First-principles data

O vacancy with added H and F near the interface of amorphous Al2O3 on β-Ga2O3(-201), β-Ga2O3, d = 1.1 Å from interface 1 by DFT (r2SCAN) (remark: one site in one model; its depth differs with its charge; not checked against measurements) → passivation reaction energy (negative if exothermic) exchanging atoms with H2 molecules and F2 molecules (Fermi level at mid-gap of β-Ga2O3) -5.54 eV, passivation reaction energy (negative if exothermic) from HF (Fermi level at mid-gap of β-Ga2O3) -2.73 eV